OFR2 gives BaSrPtI in P21/m an electronic DOS in a window of about ±0.2 eV centered on the Fermi energy of 0.401 states/eV per atom. DFT (LDA) gives CsCdBi in P4/nmm (+3.6% shear strain between [100] and [001]) an electronic DOS in a window of about ±0.2 eV centered on the Fermi energy of 0.116 states/eV per atom, an energy relative to the unstrained structure of 0.672 meV atom⁻¹ and a stress in shear of 0.179 GPa. DFT-PBEsol gives Sc2IrCu in No. 225 an electronic DOS in a window of about ±0.2 eV centered on the Fermi energy of 0.587 states/eV per atom, a mean magnitude of the group velocity on the Fermi surface of 4.817 10⁵ m/s, a Hill shear modulus of 49.11 GPa, a polycrystalline Young's modulus (Hill) of 131.7 GPa, an elastic stiffness coefficient c11 of 180.4 GPa and an elastic stiffness coefficient c12 of 116.9 GPa. DFT-HSE06 gives IrNiSn4 in No. 123 an electronic DOS in a window of about ±0.2 eV centered on the Fermi energy of 0.260 states/eV per atom, a Hill shear modulus of 37.18 GPa, a polycrystalline Young's modulus (Hill) of 100.5 GPa, an elastic stiffness coefficient c11 of 154.9 GPa, an elastic stiffness coefficient c12 of 103.5 GPa and an elastic stiffness coefficient c13 of 79.45 GPa. DFT (LDA) gives Mo2ZrS3Te3 in No. 156 (on the lattice of Hf2ZrS3Te3) an electronic DOS in a window of about ±0.2 eV centered on the Fermi energy of 0.803 states/eV per atom, a highest spin magnetic moment among all atomic sites of 0.000 μB and a spin polarisation in the vicinity of the Fermi level of 36.57 %. r²SCAN+SOC gives RuPt2Al4 in R-3m (-2% uniaxial strain along [0001]) an electronic DOS in a window of about ±0.2 eV centered on the Fermi energy of 0.269 states/eV per atom. DFT-PBEsol predicts that AlB3P2Bi2 in No. 35 has an electronic DOS in a window of about ±0.2 eV centered on the Fermi energy of 0.308 states/eV per atom. PBEsol+SOC predicts that Sc3N2 in No. 166 has an electronic DOS in a window of about ±0.2 eV centered on the Fermi energy of 0.601 states/eV per atom. DFT-HSE06 gives Rh8PdPt in No. 83 an electronic DOS in a window of about ±0.2 eV centered on the Fermi energy of 1.000 states/eV per atom. LDA (VWN) gives BaRh2Sb2 in I4/mmm an electronic DOS in a window of about ±0.2 eV centered on the Fermi energy of 0.865 states/eV per atom. DFT (LDA) predicts that Ti3Pt in No. 223 (-1% biaxial strain in the (111) plane) has an electronic DOS in a window of about ±0.2 eV centered on the Fermi energy of 1.165 states/eV per atom, an energy relative to the unstrained structure of 2.431 meV atom⁻¹ and a mean in-plane stress σ∥ (positive = tensile) of -2.607 GPa. DFT-r2SCAN predicts that Au2B in No. 194 has an electronic DOS in a window of about ±0.2 eV centered on the Fermi energy of 0.312 states/eV per atom.